Calculated properties

crystal & space group & case & theory & remark & result & measured \\
\hline
CsCl-type CaTl & Pm-3m & +2.25% shear strain between [001] and [110] & PBE+D3(BJ) & - & lowest optical phonon at the zone centre (negative if imaginary) 131.5 cm⁻¹ & - \\
LiPdGa$_6$ & P4/mmm & - & MACE-MPA-0 (machine-learned potential) & doubtful: it relaxed to a cell whose proportions differ from the given one's by over 8% & lowest optical phonon at the zone centre (negative if imaginary) -52.87 cm⁻¹ & - \\
Fe$_2$NiSn & Ama2 & - & PET-OMat-S (machine-learned potential) & - & lowest optical phonon at the zone centre (negative if imaginary) 96.50 cm⁻¹ & - \\
WSeO6 & P4/mmm & - & MACE-MPA-0 (machine-learned potential) & - & lowest optical phonon at the zone centre (negative if imaginary) -362.3 cm⁻¹ & - \\
ScGa$_3$N$_4$ & Pm-3m & - & SevenNet-l3i5 (machine-learned potential) & - & lowest optical phonon at the zone centre (negative if imaginary) -32.17 cm⁻¹ & - \\
InGa$_3$Se$_3$S & P3m1 & biaxially strained by +2% in the (0001) plane, cell otherwise fixed & PET-OMat-S+D3(BJ) (machine-learned potential) & - & lowest optical phonon at the zone centre (negative if imaginary) 17.99 cm⁻¹ & - \\
TaSi$_5$C$_6$ & P31m & - & GFN1-xTB (tight binding) & - & lowest optical phonon at the zone centre (negative if imaginary) 129.0 cm⁻¹ & - \\
w-BN & P63mc & +1.6% biaxial strain in the (10-10) plane & DFT-PBEsol & - & lowest optical phonon at the zone centre (negative if imaginary) 464.2 cm⁻¹; mean electronic relative permittivity 4.681 & unstrained BN (zincblende, F-43m): electronic permittivity = 4.46 (300 K) \\
AlGa & P4/mmm & at 6 GPa & DFT-PBE & - & lowest optical phonon at the zone centre (negative if imaginary) 151.0 cm⁻¹ & - \\
CuInF$_4$ & Cmmm & - & SevenNet-0 (machine-learned potential) & - & lowest optical phonon at the zone centre (negative if imaginary) -67.81 cm⁻¹ & - \\
KNaSbNbO$_6$ & F-43m & - & DFT-PBE & - & lowest optical phonon at the zone centre (negative if imaginary) -33.26 cm⁻¹; mean electronic relative permittivity 4.751; long-wavelength refractive index (mean over directions) 2.180; birefringence (extraordinary less ordinary index) 0.000 & - \\
PdS & P6$_3$/mmc & - & DFT-PBEsol & - & lowest optical phonon at the zone centre (negative if imaginary) 88.94 cm⁻¹ & - \\